DFT results

Crystal  Space group  System  Theory  Remark  Δσ$_{ideal}$/σ$_{ideal}$(pure host) [%]
ruthenium metal (Ru)  P6$_3$/mmc, no. 194  ordered alloy with Os substituting for 1 of 16 Ru atoms, P-6m2 Ru$_{15}$Os cell, zero net charge, [0001] tensile loading, transverse and shear stresses relaxed  RPBE  not checked against measurements; earlier instabilities weren't tested; the pure host has one before its peak; too small to tell from the k-mesh's error  -1.3